YZrO3 [C2] by r²SCAN => bulk modulus 168 GPa
Zn2P2S7 [C2] by r²SCAN => bulk modulus 31 GPa
LaPdZn [P-62m] by r²SCAN => bulk modulus 78 GPa
Y2Pt3GaSi4 [P-4m2] by r²SCAN => bulk modulus 149 GPa
C6H16O4SSn [P-1] by r2SCAN+rVV10 => bulk modulus 12 GPa
Na5Eu4Si4O16F [I-4] by r²SCAN => bulk modulus 104 GPa
ScHfPSe [R3m] by r²SCAN => bulk modulus 106 GPa
SrCa5Zn6 [Cmmm] by r²SCAN => bulk modulus 35 GPa